First-principles data

Cu2InAlO4 in P-3m1, (10-10) surface, 10.6 Å film
functional: r2SCAN
ionization energy: 4.86 eV

(100)-oriented ZnCu2 surface in I4/mmm, 5.3 Å film
functional: PBEsol
density of states within about 0.2 eV of the Fermi level: 0.322 states/eV per atom

NiO in R-3m, point defect Fe_Ni, 1 in 14
functional: PBEsol
remark: doubtful
substitution energy: -0.29 eV

Mn3Se2Te in P-3m1, point defect Cl_Te, 1 in 6
functional: PBEsol
remark: doubtful
substitution energy: -0.66 eV

ordered GaSe0.75S0.25 in P3m1, point defect Ga_Se[0] (site 1 of 3), 32-atom cell, from the pure elements
functional: LDA
remark: doubtful: it includes the strain energy of another functional's geometry
formation energy: 2.96 eV

ScBiSb2Te6, neutral Bi-on-Te antisite (site 5 of 6) in a sheet, 20-atom cell
functional: r2SCAN
height between the outermost atoms: 7.462 Å
mean outward shift of the defect site's first shell of neighbours: -0.065 Å
largest shift of a host atom: 0.111 Å

ordered Hf0.25Zr0.75N in P-3m1, point defect Ti_Zr (site 1 of 3), 16.7% Ti
functional: PBE
density of states within about 0.4 eV of the Fermi level: 0.272 states/eV per atom

Cu2TlSe2 in I4/mmm, (100) surface, 5.7 Å film
functional: PBE
remark: doubtful: it includes the strain energy of another functional's geometry
surface energy: 0.36 J/m2